Computed values

The reaction O-[C3H9Si]* + Cu(hfac)2 → O-Cu(hfac)* + [C3H9Si]hfac (Cu(hfac)2 = bis(hexafluoroacetylacetonato)copper) at a full inhibitor layer of (dimethylamino)trimethylsilane (bound by SiMe3(NMe2) + H* → SiC3H9* + C2H7N; 0.7 per nm²) on methylated amorphous SiO2 (a model of SiOCH), with 2.8 Si-CH3 and 1.4 OH per nm² (1.45 nm² cell) was studied in optB88-vdW//r2SCAN+rVV10 (remark: not checked against measurements; one patch of a glass that a learned potential made; the slab may have a lower form), where its energy of the adsorbed products relative to the separated reactants equals -0.08 eV and its reaction energy including product desorption, relative to the separated reactants equals 1.08 eV.
The reaction Mo(CO)6 → Mo(CO)5* + CO* at a full inhibitor layer of (dimethylamino)dimethyl(octyl)silane (bound by SiMe2(nOct)(NMe2) → SiC11H26N* + CH3*; 1.3 per nm²), less one molecule per cell, on clean W(110) (slab cell with a surface area of 1.48 nm²) was studied in r2SCAN+rVV10 (remark: not checked against measurements), where its energy of the adsorbed products relative to the separated reactants equals -5.59 eV.
Tetrakis(dimethylamido)hafnium adsorbed on a full inhibitor layer of (dimethylamino)dimethyl(3,3,3-trifluoropropyl)silane (bound by SiMe2(C2H4CF3)(NMe2) + H* → SiC5H10F3* + C2H7N; 1.7 per nm²), less one molecule per cell, on amorphous HfO2 with 6.7 OH per nm² (1.19 nm² cell, gas at 10 Pa) was studied in transition-state theory on r2SCAN+rVV10 (remark: not checked against measurements; one patch of a glass that a learned potential made; with estimated vibrations), where its log10 of the equilibrium fractional coverage of the molecular (non-dissociated) precursor state at 250 °C, ignoring its reactions equals -3.0.
Within transition-state theory on optB88-vdW//r2SCAN+rVV10, the reaction Ta(NtBu)(NMe2)3 → C10H26N4Ta* + H* (by C-H scission; Ta(NtBu)(NMe2)3 = (tert-butylimido)tris(dimethylamido)tantalum) at a full inhibitor layer of aniline (bound by aniline → C6H6N* + ½ H2; 5.4 per nm²) on clean Cu(111) (supercell area 1.48 nm², p_gas = 10 Pa) (remark: not checked against measurements; a surface atom is drawn up, over an unknown barrier; from a constrained structure, not a true saddle; the final products' energy is unknown; with estimated vibrations) is found to have a log10 of the site-normalised net rate (s⁻¹) at 150 °C, parallel reactions not considered of -29.6, a log10 of the site-normalised net rate (s⁻¹) at 250 °C, parallel reactions not considered of -24.9 and a log10 of the site-normalised net rate (s⁻¹) at 350 °C, parallel reactions not considered of -21.6.
TiI4 adsorbed on a full inhibitor layer of aniline (bound by aniline → C6H6N* + ½ H2; 4.5 per nm²), less one molecule per cell, on TiN(100) (clean surface) (supercell area 1.78 nm², p_gas = 10 Pa) was studied in transition-state theory on rev-vdW-DF2//r2SCAN+rVV10 (remark: not checked against measurements; its electronic state is in doubt; with estimated vibrations), where its log10 of the equilibrium fractional coverage of the molecular (non-dissociated) precursor state at 400 °C, ignoring its reactions equals -10.1.
Within transition-state theory on optB88-vdW//r2SCAN+rVV10, tetrakis(dimethylamido)hafnium adsorbed on a full inhibitor layer of (dimethylamino)trimethylsilane (bound by SiMe3(NMe2) → SiC5H14N* + ½ H2; 2.2 per nm²) on clean Ru(10-10) (supercell area 0.92 nm², p_gas = 10 Pa) (remark: not checked against measurements; crowded by its periodic images; its electronic state is in doubt; r2SCAN+rVV10's magnetism here may be an artefact; the inhibitors move aside, over an unknown barrier; with estimated vibrations) is found to have a log10 of the equilibrium fractional coverage of the molecular (non-dissociated) precursor state at 250 °C, ignoring its reactions of -2.6.